Calculated properties

Crystal, Symmetry, Method, Result
Ba3ScTa2O9, "P-3m1, no. 164", r²SCAN, unscreened plasma energy of free electrons 2.92 eV; least unscreened plasma energy over polarisations 2.86 eV; lowest plasmon 1.35 eV; width of clear window above plasmon 3.35 eV; sunlight absorbed by an opaque piece 72 %; daylight through a 10 nm film 96 %
Pt8Au, Immm, r²SCAN, unscreened plasma energy of free electrons 7.04 eV; least unscreened plasma energy over polarisations 6.67 eV; plasmonic quality −ε1/ε2 at 633 nm 1.1; sunlight absorbed by an opaque piece 21 %; daylight through a 10 nm film 19 %; width of hyperbolic range 0.00 eV
BaPdCuAl, "R3m, no. 160", r²SCAN, unscreened plasma energy of free electrons 5.16 eV; least unscreened plasma energy over polarisations 2.30 eV; lowest plasmon 8.78 eV; plasmonic quality −ε1/ε2 at 633 nm 0.74; sunlight absorbed by an opaque piece 37 %; daylight through a 10 nm film 49 %
Y3P2Se, I4/mmm, r²SCAN, unscreened plasma energy of free electrons 4.37 eV; least unscreened plasma energy over polarisations 4.13 eV; lowest plasmon 1.39 eV; width of clear window above plasmon 0.27 eV; sunlight absorbed by an opaque piece 59 %; daylight through a 10 nm film 58 %
Co4PdPt4, "I4/mmm, no. 139", r²SCAN, unscreened plasma energy of free electrons 5.52 eV; least unscreened plasma energy over polarisations 5.33 eV; lowest plasmon 22.49 eV; plasmonic quality −ε1/ε2 at 633 nm 0.70; sunlight absorbed by an opaque piece 26 %; daylight through a 10 nm film 17 %
NbNiRhGa, I-4m2, r²SCAN, unscreened plasma energy of free electrons 1.86 eV; least unscreened plasma energy over polarisations 1.53 eV; lowest plasmon 15.97 eV; sunlight absorbed by an opaque piece 44 %; daylight through a 10 nm film 17 %; width of hyperbolic range 0.00 eV
Ti5Mo, "P-1, no. 2", r²SCAN, unscreened plasma energy of free electrons 3.16 eV; least unscreened plasma energy over polarisations 2.50 eV; lowest plasmon 10.25 eV; plasmonic quality −ε1/ε2 at 633 nm 0.05; sunlight absorbed by an opaque piece 39 %; daylight through a 10 nm film 20 %
Ag3Zn, I4/mmm, r²SCAN, unscreened plasma energy of free electrons 9.20 eV; least unscreened plasma energy over polarisations 9.11 eV; plasmonic quality −ε1/ε2 at 633 nm 9.2; sunlight absorbed by an opaque piece 11 %; daylight through a 10 nm film 57 %; width of hyperbolic range 0.00 eV
Sc2MgPd4Al, P4/mmm, r²SCAN, unscreened plasma energy of free electrons 5.89 eV; least unscreened plasma energy over polarisations 5.78 eV; lowest plasmon 12.13 eV; plasmonic quality −ε1/ε2 at 633 nm 0.49; sunlight absorbed by an opaque piece 34 %; daylight through a 10 nm film 50 %
BaPdCuGe2, I-4m2, r²SCAN, unscreened plasma energy of free electrons 4.83 eV; least unscreened plasma energy over polarisations 4.49 eV; lowest plasmon 12.20 eV; plasmonic quality −ε1/ε2 at 633 nm 0.32; sunlight absorbed by an opaque piece 44 %; daylight through a 10 nm film 33 %
ErRhGa, "Pnma, no. 62", r²SCAN, unscreened plasma energy of free electrons 3.93 eV; least unscreened plasma energy over polarisations 2.15 eV; lowest plasmon 14.68 eV; plasmonic quality −ε1/ε2 at 633 nm 0.10; sunlight absorbed by an opaque piece 40 %; daylight through a 10 nm film 28 %
HfCuSi, "Pnma, no. 62", r²SCAN, unscreened plasma energy of free electrons 3.34 eV; least unscreened plasma energy over polarisations 2.99 eV; lowest plasmon 18.65 eV; sunlight absorbed by an opaque piece 49 %; daylight through a 10 nm film 23 %; width of hyperbolic range 0.00 eV